Computed values

Crystal & Space group & Case & Theory & Remark & Result & measured \\
\hline
Sc5Ag4Sn & P4/mmm & - & r²SCAN-L & - & E$_{form}$ -0.28 eV atom⁻¹ & - \\
Ta5Pd & P4/mmm & - & PET-OMAD-S (machine-learned potential) & - & elastic tensor component C$_{44}$ 64.27 GPa; Poisson's ratio (Voigt–Reuss–Hill average) 0.390; v$_{L}$ (polycrystal) 3.926 km/s; shear sound speed (polycrystalline) 1.667 km/s; Debye temperature from elastic constants 217.4 K & - \\
strontium fluorosilicate & R$\bar{3}$, No. 148 & - & SevenNet-0 (machine-learned potential) & - & E$_{form}$ -3.47 eV atom⁻¹ & - \\
Hf$_{4}$CO & Cmmm, No. 65 & - & hybrid DFT (HSE06) & - & density of states within about 0.2 eV of the Fermi energy 0.327 states/eV per atom & - \\
Hf$_{2}$ZrPb$_{3}$O$_{9}$ & Cm, No. 8 & - & DFT (r2SCAN) & - & E$_{form}$ -2.83 eV atom⁻¹ & - \\
ZrY$_{3}$As$_{4}$ & Cmmm, No. 65 & - & optB86b-vdW & - & mean atomic volume 23.0 Å³/atom & - \\
Pt$_{2}$Co & I4/mmm, No. 139 & ε$_{biax}$ = +2% in the (001) plane & DFT (PBEsol) & - & strain perpendicular to the (001) plane -2.244 % & - \\
erbium dialuminide & Fd$\bar{3}$m, No. 227 & ε$_{biax}$ = +2.4% in the (001) plane & DFT (PBEsol) & doubtful: the run may have ended in a false, metastable or unconverged electronic or spin state & net spin moment 0.80 μB per atom & unstrained ErAl2 (MgCu2 type (C15), Fd-3m): saturation moment per atom = 2.37 μB (0 K) \\